* AlCuLa2Se5 in Cmc21: r²SCAN unsigned quadrupole coupling constant (QCC) of Al 1.13 MHz, highest NQR transition frequency for Al 0.335 MHz
* Ga3PdSr4 in Pmm2: r²SCAN R at λ = 450 nm 46 %, R at λ = 550 nm 46 %, R at λ = 633 nm 52 %, R at λ = 650 nm 53 %